| compound | case | theory | remark | result |
|---|---|---|---|---|
| NO/Si(100)-p(2×2), clean surface with buckled dimers | molecular adsorption, coverage 0.85 nm⁻² | r2SCAN+rVV10 | some Bader basins are ill defined | total Bader charge summed over the adsorbate atoms, net of nuclear charge -2.36 e |
| adsorbed SiF2 on the Si-terminated (111) surface of C54-phase TiSi2 at a preadsorbed Si coverage of 17.6 atoms nm⁻² | 1.36 nm² surface supercell | rev-vdW-DF2 | the surface itself rearranges; the layer rearranges into a lower form than its reference; the layer has a lower arrangement that the search missed; the search may have missed a lower arrangement of the layer | q_Bader(ads) -0.09 e; change in work function due to adsorption 0.35 eV; ω_max of the adsorbate (harmonic) 852 cm-1 |
| Rh(C2H5)(CO)2 on Al/Rh-terminated RhAl(110) | - | rev-vdW-DF2 | - | q_Bader(ads) -1.03 e; adsorption-induced work function change at a coverage of one adsorbate per 1.01 nm² 0.08 eV; ω_max of the adsorbate (harmonic) 3068 cm-1 |
| ZrF4 adsorbed on the hydroxylated α-Al2O3 (0001) surface (15.3 bridging OH nm⁻²) | molecular adsorption, coverage 0.73 nm⁻² | r2SCAN+rVV10 | - | total Bader charge summed over the adsorbate atoms, net of nuclear charge -0.15 e; vacuum energy level shift on adsorption 1.79 eV |